| Compound | Space group | Case | Functional | Work function [eV] | experiment |
|---|---|---|---|---|---|
| Ti4Co | I4/m | (100) face, film thickness 10.5 Å | r²SCAN | 3.68 | - |
| face-centered cubic gold | - | (0001) face, film thickness 9.8 Å | TM | 5.10 | Au (Fm-3m): work function = 5.1 eV (approximate) |